Simulation summary

compound	symmetry	system	theory	remark	ΔHf [eV per atom]	observed
hexagonal NbFe6Ge6	P6/mmm	-	DFT-PBE	doubtful: it includes the strain energy of another functional's geometry	-0.13	-
tetragonal Sr2GaVO6	P4/mmm	-	DFT-PBEsol	-	-2.63	-
trigonal Cd3S2Se	P3m1	-	PW91	doubtful: it includes the strain energy of another functional's geometry	-0.65	-
monoclinic Sc2Y2AlN5	C2/m	-	DFT-PBEsol	-	-1.72	-
orthorhombic NaSrSn2O6	Cmmm	-	DFT-PBE	doubtful: it includes the strain energy of another functional's geometry	-1.58	-
monoclinic GeSiO4	P21	-	r2SCAN+D3(BJ)	doubtful: it includes the strain energy of another functional's geometry	-2.39	-
orthorhombic GaAl3As3Sb	Ima2	-	SevenNet-0 (machine-learned potential)	-	-0.38	-
CdRhGe3	I4mm	-	DFT-PBEsol	-	-0.10	-
tetragonal Sr3Fe2O5Br2	I4/mmm	-	DFT-PBE	doubtful: it includes the strain energy of another functional's geometry	-2.09	-
orthorhombic LiNiF4	Cmmm	-	DFT-r2SCAN	doubtful: it includes the strain energy of another functional's geometry	-2.38	-
BaCrSi3O9	P-6c2	-	PBE+U	-	-3.04	-
Ga7P3Sb4	R3m	-	DFT-PBEsol	-	-0.16	-
MoReSe4	P-6m2	-	rev-vdW-DF2	-	-0.38	-
Ca3Hg2	P4/mbm	-	DFT-r2SCAN	doubtful: it includes the strain energy of another functional's geometry	-0.51	formation enthalpy = -239 kJ/mol (298 K, Knudsen effusion mass spectrometry)
GeBi2Se2Te2	-	sheet	DFT (LDA)	-	-0.18	-
tetragonal Pb2TiSnO6	P4/mmm	-	SevenNet-l3i5 (machine-learned potential)	-	-1.82	-
monoclinic WMoSi4	P2	-	DFT-PBE	doubtful: it includes the strain energy of another functional's geometry	-0.37	-
tetragonal BaAu2O4	I41/a	-	DFT-PBE	doubtful: it includes the strain energy of another functional's geometry	-1.11	-
orthorhombic Mo2SiGe3	Amm2	-	PBE+SOC	doubtful: it includes the strain energy of another functional's geometry	-0.21	-
trigonal W2Sn3S5Se5	P3m1	-	rev-vdW-DF2	-	-0.36	-
rhombohedral MgCd4O5	R3m	-	DFT-PBE	-	-1.30	-
rhombohedral Sc2BiAlO6	R3	-	DFT (LDA)	doubtful: it includes the strain energy of another functional's geometry	-3.00	-
hexagonal W2MoN3	P-6m2	-	SevenNet-0 (machine-learned potential)	-	-0.29	-
HfCoPdSi2	Cmme	-	DFT-PBEsol	-	-0.78	-
tetragonal Pt3Ni3P2	P-4m2	-	vdW-DF-C09	-	-0.10	-
GaAlBP3	P3m1	-	DFT-PBE	-	-0.24	-
Sr2BiTaO6	Pmm2	-	MACE-MPA-0 (machine-learned potential)	doubtful: it includes the strain energy of another functional's geometry	-2.60	-
Ba3B2N4	P212121	-	DFT-PBE	doubtful: it includes the strain energy of another functional's geometry	-1.01	-
VNbC2	P-6m2	-	DFT-PBEsol	-	-0.14	-
orthorhombic Sr3Mo2CoO9	Cmcm	-	PBE+U	-	-2.50	-
trigonal PtNi3Cu2Al4	P3m1	-	AM05	-	-0.42	-
MoTiB2	I41md	-	SevenNet-0 (machine-learned potential)	-	-0.89	-